1. amorphous SiO2 with 4.1 OH/nm², MoO2Cl2 adsorbed on a full inhibitor layer of acetylacetone (enol) (bound by Hacac → C5H7O2* + H*; 0.7 per nm²), 1.45 nm² supercell: transition-state theory on rev-vdW-DF2//r2SCAN+rVV10 (remark: not checked against measurements; one patch of a glass that a learned potential made; the slab has a lower form; with estimated vibrations) Arrhenius activation energy of molecular desorption (400 °C) 0.67 eV, log10 of the rate constant of molecular desorption in s⁻¹ (250 °C) 10.0, log10 of the rate constant of molecular desorption in s⁻¹ (400 °C) 11.4, log10 of the rate constant of molecular desorption in s⁻¹ (550 °C) 12.3